Calculated properties

We ran optPBE-vdW on VTa (space group P4/nmm, no. 129) (on the lattice of VW) and found that its DOS near E$_F$ (about ±0.2 eV) is 1.462 states/eV per atom and its average Fermi velocity is 4.103 10⁵ m/s.
We ran PET-OMAD-S (machine-learned potential) on GeSi$_5$C$_6$ (space group Pmm2, no. 25) and found that its volume is 10.6 Å³ per atom.
We ran vdW-DF3-opt1 on Ge$_3$S$_5$Te (space group P31m, no. 157) and found that its formation energy per atom is -0.24 eV per atom.
We ran PBEsol on RbYIn$_2$Cl$_6$ (space group R3, no. 146) and found that its volume is 33.5 Å³ per atom.